Computed values

r²SCAN+rVV10 run on tetragonal Sc6CoNi3Zn2 (I4mm, no. 107), +1.6% biaxial strain in (001), no Poisson relaxation finished: density of states within about 0.4 eV of the Fermi energy = 0.645 states/eV per atom, strain energy per atom = 6.412 meV/atom, average of the two in-plane principal stresses (tension taken as positive) = 3.827 GPa
PBEsol run on cubic WSTe (F-43m, no. 216) finished: volume = 21.8 Å³ per atom
r2SCAN run on rhombohedral Li2CaPbBr6 (R3, no. 146) finished: effective mass of electrons = 1.06 m₀
HISS run on Sr2Ag2PAs (Amm2) finished: volume = 24.1 Å³ per atom
PBEsol run on monoclinic Mg2ZrS2O2 (Cm, no. 8) finished: bulk modulus = 86 GPa
r2SCAN run on wurtzite ZnO (P63mc), -1.5% biaxial strain in the (10-10) plane finished: strain energy per atom = 3.093 meV/atom, average of the two in-plane principal stresses (tension taken as positive) = -2.771 GPa
PBEsol+DMFT run on triclinic W4Nb (P-1, no. 2) finished: largest long-lived d-shell local moment in the paramagnetic state = 0.069 μ_B, maximum equal-time d-shell moment = 1.698 μ_B, ratio of the quasiparticle effective mass to the band mass = 1.015
r2SCAN run on triclinic SbAs3N4O4 (P1, no. 1) finished: ρ_calc = 4.017 g/cm3, ⟨dNN⟩ = 1.753 Å, unit cell dimension a = 5.073 Å, b-axis lattice constant = 5.083 Å, length of lattice vector c = 7.497 Å, mean bond length at the Sb site for 4-fold coordination = 1.929 Å
r2SCAN run on orthorhombic ordered Sn1.5Si1.5Pb (Amm2, no. 38), external pressure of 3 GPa finished: frequency of the lowest Γ-point optical mode (negative values denote imaginary frequencies) = 12.70 cm-1
SevenNet-l3i5 (machine-learned potential) run on kesterite-type CZTS finished: frequency of the lowest Γ-point optical mode (negative values denote imaginary frequencies) = 69.27 cm-1
HLE17 run on orthorhombic GaAl2As3 (Imm2, no. 44), external pressure of 3 GPa finished: calculated lowest direct band-gap energy E_dir = 2.041 eV
r2SCAN run on rhombohedral B2AsP (R3m, no. 160), superlattice with a 4 + 4 repeat finished: ρ_calc = 4.178 g/cm3, ⟨dNN⟩ = 1.996 Å, unit cell dimension a = 3.297 Å, length of lattice vector c = 64.61 Å, mean bond length at the P site for 4-fold coordination = 1.996 Å, mean bond length at the As site for 4-fold coordination = 2.042 Å